First-principles data

[HSE06] monoclinic Cd₂(CN₂)F₂ (P2/m): calculated min. direct gap = 3.17 eV
[r2SCAN+U] CuTiCl6 (P21): calculated min. direct gap = 0.98 eV
[r2SCAN] trigonal LiTl₃Sb₄O₁₂ (P3): calculated min. direct gap = 2.80 eV
[HSE06] monoclinic Cs₂BiSbO₄ (C2): calculated min. direct gap = 3.30 eV
[r2SCAN+D3] triclinic (H₃O)₂Ca(SO₄)₂ (P1̄): calculated min. direct gap = 6.26 eV
[HSE06] cubic Rb₂SiI₆ (Fm3̄m): calculated min. direct gap = 0.67 eV
[HSE06] Ra2Ba3Br10 (Immm): calculated min. direct gap = 5.71 eV
[HSE06] FeBe4Si (F-43m): calculated min. direct gap = 1.43 eV
[HSE06] trigonal Co₂IO₆ (P312): calculated min. direct gap = 3.25 eV
[HSE06] cubic CoAsTe (P2₁3): calculated min. direct gap = 1.17 eV
[HSE06] T′-Pr2CuO4 (I4/mmm) (remark: 4f levels left out): calculated min. direct gap = 2.68 eV
[HSE06] tetragonal K₂BeSiO₄ (I4̄): calculated min. direct gap = 6.64 eV
[r2SCAN] rhombohedral Li₄Mg₃O₅ (R3̄m): calculated min. direct gap = 5.66 eV
[HSE06] Na5LiSi2O7 (P1): calculated min. direct gap = 5.13 eV
[HSE06] rhombohedral LuRh(BO₃)₂ (R3̄): calculated min. direct gap = 4.09 eV
[r2SCAN+U] Rb2KMnF6 (I4/mmm): calculated min. direct gap = 1.75 eV
[HSE06] monoclinic PtICl (C2/c): calculated min. direct gap = 2.20 eV
[HSE06] orthorhombic Rb₂Mn₃Te₄ (C222): calculated min. direct gap = 2.69 eV
[HSE06] cubic potassium tetrafluorozincate (Fd3̄m): calculated min. direct gap = 7.30 eV
[HSE06] Lu2AuO2Br3 (P21/m): calculated min. direct gap = 2.78 eV
[HSE06] BiCdSe2Cl (Pnma): calculated min. direct gap = 2.33 eV
[r2SCAN+rVV10] CuCl2·2H2O (C2/m): calculated min. direct gap = 1.39 eV
[r2SCAN+U] hexagonal CeBiThF₄ (P6₃mc): calculated min. direct gap = 0.67 eV
[HSE06] monoclinic ordered Hf₀.₅Zr₀.₅O₂ (P2₁/m): calculated min. direct gap = 4.68 eV